Simulation summary

Calculations on the V(Se)× defect (site 5 of 7) in Zn8SSe7 [R3m, rhombohedral] (48-atom supercell, elemental reference states) with SevenNet-0+D3(BJ) (machine-learned potential) yield a formation energy of 3.64 eV. Calculations on a neutral Cd vacancy (next to 4 S) in MgCd2S2Te [P3m1] (24-atom cell, from the pure elements) with HSE (remark: doubtful: it includes the strain energy of another functional's geometry) yield a formation energy of 3.81 eV. Calculations on the V(La)× defect in LaYGa2Al2 [P-3m1, trigonal] (24-atom supercell, elemental reference states) with DFT-LDA (remark: doubtful: it includes the strain energy of another functional's geometry) yield a formation energy of 4.30 eV. Calculations on the Ti(Al)× defect in Ti3Nb2Al2C3 [R-3m, rhombohedral] (40-atom supercell, elemental reference states) with r²SCAN+SOC (remark: doubtful: it includes the strain energy of another functional's geometry) yield a formation energy of 1.14 eV. With MS-B86bl, we obtain for a neutral Mg vacancy (next to 9 Mg and 3 Ni) in Mg5Ni [P-62m] (36-atom cell, Ni-rich) (remark: doubtful: it includes the strain energy of another functional's geometry) a formation energy of 1.05 eV. Calculations on a neutral As vacancy in In2Ga2P3As [Fmm2] (32-atom cell, from the pure elements) with HSE (remark: doubtful: it includes the strain energy of another functional's geometry) yield a formation energy of 2.99 eV. With GGA-PBEsol, we obtain for the As(Se)× defect in Y8As4PSe3 [R-3m, rhombohedral] (32-atom supercell, elemental reference states) a formation energy of 0.66 eV. With vdW-DF-C09, we obtain for a neutral Sn-on-Cu antisite (site 5 of 5) in AuCu5Sn3Bi3 [P3m1] (36-atom cell, from the pure elements) (remark: doubtful: it includes the strain energy of another functional's geometry) a formation energy of 0.58 eV. Calculations on the V(Ge)× defect (next to 4 Ge) in SnGe2C [P-6m2, hexagonal] (32-atom supercell, elemental reference states) with r²SCAN+D3(BJ) yield a formation energy of 1.54 eV. Calculations on a neutral Cu vacancy (site 3 of 4) in Mg3YCu8 [P1] (36-atom cell, from the pure elements) with SevenNet-l3i5 (machine-learned potential) yield a formation energy of 1.08 eV. Calculations on a neutral Sc vacancy (site 2 of 3) in Sc6Cu2O [P21/c] (36-atom cell, from the pure elements) with r²SCAN yield a formation energy of 2.24 eV. With r²SCAN+rVV10, we obtain for the Ti(Ni)× defect in Zr2TiNi4Sb4 [I-42m, tetragonal] (33-atom supercell, elemental reference states) (remark: doubtful: it includes the strain energy of another functional's geometry) a formation energy of 0.52 eV. With PET-MAD-S 1.6 (machine-learned potential), we obtain for the V(Sn)× defect in SnGe14C [P3m1, trigonal] (64-atom supercell, elemental reference states) a formation energy of 1.34 eV. With r²SCAN, we obtain for the V(Co)× defect (site 4 of 4) in Ta2NbWCo8 [P3m1, trigonal] (36-atom supercell, elemental reference states) a formation energy of 1.96 eV. Calculations on the Nb(Co)× defect in NbCo4Ni [F-43m, cubic] (24-atom supercell, elemental reference states) with MACE-MPA-0 (machine-learned potential) yield a formation energy of 0.90 eV. With LAK, we obtain for the V(Zn)× defect (site 2 of 4) in Mg3AgZn8 [P3m1, trigonal] (36-atom supercell, elemental reference states) (remark: doubtful: it includes the strain energy of another functional's geometry) a formation energy of 0.35 eV. With HSE, we obtain for the V(Sc)× defect (next to 8 Mg and 4 Sc) in Mg3Sc4Hf [P4/mmm, tetragonal] (32-atom supercell, elemental reference states) (remark: doubtful: it includes the strain energy of another functional's geometry) a formation energy of 1.43 eV. With SevenNet-l3i5 (machine-learned potential), we obtain for a neutral Nb vacancy (site 4 of 5) in Nb11Mo [C2/m] (36-atom cell, Mo-rich) a formation energy of 2.69 eV. With r²SCAN, we obtain for the Cu(Pd)× defect (12-fold site) in Pd5CuAs [P4/mmm, tetragonal] (28-atom supercell, elemental reference states) a formation energy of 0.04 eV. With DFT-LDA, we obtain for a neutral Li interstitial in SnGe3S2Se2 [Cm] (32-atom cell, from the pure elements) (remark: doubtful: it includes the strain energy of another functional's geometry) a formation energy of -0.61 eV. Calculations on a neutral H vacancy in KBaCoH6 [F-43m] (36-atom cell, from the pure elements) with GGA-PBEsol yield a formation energy of 1.37 eV. With r²SCAN, we obtain for the V(Nb)× defect (next to 12 Co and 4 Nb) in TaNb3Co8 [P3m1, trigonal] (36-atom supercell, elemental reference states) a formation energy of 2.26 eV. Calculations on the V(S)× defect (next to 3 Hf) in HfPt2S2Se4 [P3m1, trigonal] (36-atom supercell, elemental reference states) with r²SCAN+D3(BJ) yield a formation energy of 4.75 eV. Calculations on the Vac(Pt)× defect in VPtGa [I4mm, tetragonal] (27-atom supercell, elemental reference states) with r²SCAN+SOC yield a formation energy of 1.92 eV. Calculations on the V(N)× defect (next to 3 Y and 3 Zr) in Y2Zr2N3 [P-1, triclinic] (35-atom supercell, elemental reference states) with r²SCAN yield a formation energy of 4.50 eV. With GGA-PBEsol, we obtain for a neutral C interstitial in Ag7Sn [Fm-3m] (32-atom cell, Ag-rich) a formation energy of 3.96 eV. With r²SCAN, we obtain for the V(N)× defect in MgScNO [P4/mmm, tetragonal] (32-atom supercell, elemental reference states) a formation energy of 4.77 eV. Calculations on the V(Ge)× defect (site 1 of 6) in Ge6SiC [R3m, rhombohedral] (32-atom supercell, elemental reference states) with PET-MAD-S 1.6 (machine-learned potential) yield a formation energy of 2.22 eV. With SevenNet-l3i5 (machine-learned potential), we obtain for the V(N)× defect (next to 1 In and 5 Y) in YScInN3 [P4/nmm, tetragonal] (48-atom supercell, elemental reference states) a formation energy of 2.78 eV. With HSE, we obtain for the Li(i)× defect in RbHgTlCl6 [P312, trigonal] (27-atom supercell, elemental reference states) (remark: doubtful: it includes the strain energy of another functional's geometry) a formation energy of -1.91 eV. With GGA-PBEsol, we obtain for the Ru(Sb)× defect in Mg2RuCoSb2 [C2/c, monoclinic] (24-atom supercell, elemental reference states) a formation energy of 2.53 eV. With OFR2, we obtain for the V(Pd)× defect in PdCuZn2 [P4/mmm, tetragonal] (32-atom supercell, elemental reference states) (remark: doubtful: it includes the strain energy of another functional's geometry) a formation energy of 1.60 eV.